DFT results

bare TiN(100) versus amorphous SiO2 with 4.1 OH per nm², initial uptake of MoOF4 after the inhibitor acetylacetone (enol) (100 Pa; a full layer wherever it stays), precursor at 10 Pa by transition-state theory on optB88-vdW//r2SCAN+rVV10 (no better than guessing on published processes) (remark: r2SCAN+rVV10 missed its lab check on sticking probabilities; first steps on ideal surfaces, not a film's selectivity; one patch of a glass that a learned potential made; the limits are for a further step that takes 1 s or no time; the slab has a lower form; this approach missed its lab check on selectivity; uptake on TiN(100) may be too low) → lower limit of lg(r_TiN(100)/r_SiO2) at 250 °C -6.7, lower limit of lg(r_TiN(100)/r_SiO2) at 400 °C -8.3, lower limit of lg(r_TiN(100)/r_SiO2) at 550 °C -9.3, upper bound on log10(r_TiN(100)/r_SiO2) at 250 °C 0.1, upper bound on log10(r_TiN(100)/r_SiO2) at 400 °C -5.3, upper bound on log10(r_TiN(100)/r_SiO2) at 550 °C -4.4